{"formula": "paramelaconite (Cu4O3)", "xc": "r²SCAN shifted to the HSE06 gap", "computed E_onset − Eg [eV]": 0.07, "photon energy at which the direct absorption coefficient reaches 10 μm⁻¹ [eV]": 2.90, "absorption coefficient at 589 nm from direct transitions [per μm]": 0.00, "ideal solar cell efficiency η (thickness L = 0.5 μm, direct absorption) [%]": 10.9}